Simulation summary

Within DFT-LDA, a (110)-oriented surface of Ta5Cr in No. 12 (9.1-Å-thick slab) is found to have a WF of 3.50 eV.
A (010)-oriented surface of BaPt2GeBi in No. 11 (4.7-Å-thick slab) was studied in HISS+SOC, where its WF equals 2.85 eV.